Computed values

According to r2SCAN, orthorhombic ordered Mg0.5Cd0.5Se0.25Te0.75 in No. 42 has a mean atomic volume of 32.6 Å³ per atom.

According to PET-OMat-S (machine-learned potential), SnSi4 in R-3m has a mean atomic volume of 23.2 Å³ per atom.

According to PBEsol, TaNbN2 in Amm2 has an E_f of -1.29 eV/atom.

According to r2SCAN, MgCd4O5 in I4/m has an E_f of -1.55 eV/atom.